According to ωB97X-D3(BJ), gaseous Te(NH2)(NEtMe)⁺ (doublet, cation of: amido(ethylmethylamido)tellurium) (remark: the ion is at best metastable) has a shortest central atom–ligand distance d(Te–N) of 1.950 Å, a longest centre–ligand distance r_max(Te–N) of 1.977 Å and a ∠N–Te–N of 96 deg.